DFT results

| Compound | Case | Theory | Remark | Result |
|---|---|---|---|---|
| uncoated wurtzite-phase ZnO (10-10) | ordered monolayer of the carboxylic acid C19H38O2 (R-COOH → RCOO* + H*, R = octadecyl, H* on a surface anion) | rev-vdW-DF2 | this kind of calculation missed its lab check | molecular areal density of lowest energy per molecule (candidates 2.98, 3.98 and 4.47) 2.98 molecules/nm² |
| clean RuAl(110) surface | ordered monolayer of the thiol C18H38S (R-SH → RS* + ½ H2, R = octadecyl) | optB88-vdW on rev-vdW-DF2 geometries | this kind of calculation missed its lab check; r2SCAN+rVV10's magnetism here may be an artefact | molecular areal density of lowest energy per molecule (candidates 3.19, 3.99 and 5.32) 3.99 molecules/nm² |
| bare β-Ga2O3(010) | ordered monolayer of the sulfonic acid C4H10O3S (R-SO3H → RSO3* + H*, R = butyl, H* on a surface anion) | optB88-vdW on rev-vdW-DF2 geometries | this kind of calculation missed its lab check | molecular areal density of lowest energy per molecule (candidates 1.46, 2.91 and 4.37) 1.46 molecules/nm² |